DFT results

Task: estimate the PBE result for ordered Ga₀.₂₅Al₀.₇₅N (space group Pm, No. 6) (-3% strain along [100], no Poisson relaxation).
Answer: orientationally averaged effective hole mass (harmonic average) 0.652 m0, total energy per atom referenced to zero strain 11.44 meV per atom and tension-positive uniaxial stress -11.02 GPa

Q: What does PBE give for CrBaO₂ (space group P4/mmm, No. 123)?
A: The ρ is 5.835 g/cc, the average distance from each atom to its closest neighbor is 2.202 Å, the cell length a is 4.002 Å, the length of lattice vector c is 3.933 Å and the Ba-site bond length averaged over the 8 nearest neighbours is 2.805 Å.

Q: What does MACE-MPA-0 (machine-learned potential) give for ordered In₀.₅Ga₀.₅N (space group P3m1, No. 156) ([11-20] axis strained uniaxially by -1%)?
A: The mean atomic volume is 13.8 Å3/atom.

Task: estimate the MACE-MPA-0+D3(BJ) (machine-learned potential) result for LaAlNb2O8 (space group C2).
Answer: Hill-averaged shear modulus GH 46.98 GPa and isotropic Young's modulus in the Voigt–Reuss–Hill (VRH) scheme 120.9 GPa

Q: What does PBE0@PBE give for Mg2CdZn3O6 (space group Pmmm) (-1.6% biaxial strain in the (001) plane)?
A: The theoretical band-gap energy is 3.31 eV.

Q: What does PBEsol give for MoNb₃O₈ (space group Cmmm, No. 65) (-3% equibiaxial strain in (100)) (remark: doubtful: it relaxed to a cell whose proportions differ from the given one's by over 8%)?
A: The average DOS within approximately ±0.4 eV of the Fermi level is 0.442 states/eV per atom, the spin polarization around the Fermi energy is 0.90 %, the highest spin magnetic moment among all atomic sites is 0.506 μB, the total energy per atom referenced to zero strain is 44.51 meV per atom and the average in-plane stress (tensile positive) is -21.75 GPa.

Task: estimate the SevenNet-0+D3(BJ) (machine-learned potential) result for ordered InP₀.₂As₀.₈ (space group R3m, No. 160) (remark: without LO-TO splitting).
Answer: highest phonon wavenumber at q = 0 (without LO–TO splitting) 314 cm⁻¹

Q: What does PET-OMat-S (machine-learned potential) give for ordered PbS₀.₇₅Se₀.₂₅ (space group R-3m, No. 166)?
A: The mean atomic volume is 27.8 Å3/atom.